Simulation summary

* wurtzite GaN (P63mc), Mn on Ga's site next to P on N's site, charge 0, spin 2, about C3v symmetry, nucleus: Ga with 4 N at 1.92 to 1.96 Å, 3.25 Å from the atom with the most spin, mean of 6 alike: r²SCAN on HSE06 geometries (remark: the isotropic part lacks core polarization; in a test radical the isotropic part was over 25% off the all-electron value) isotropic ⁶⁹Ga hyperfine coupling a 20.3 MHz, axial ⁶⁹Ga hyperfine coupling b (A∥ = a + 2b) 1.08 MHz
* β-Ga2O3 (No. 12), osmium dopant on a gallium site, charge +2, spin 3/2, on the Ga site with 6 O at a mean 2.00 Å, about Cs symmetry, nucleus: Ga with 4 O at 1.81 to 1.90 Å, 3.41 Å from the atom with the most spin, mean of 2 alike: r²SCAN on HSE06 geometries (remark: the isotropic part lacks core polarization; in a test radical the isotropic part was over 25% off the all-electron value) isotropic ⁶⁹Ga hyperfine coupling a 14.7 MHz, axial ⁶⁹Ga hyperfine coupling b (A∥ = a + 2b) 1.63 MHz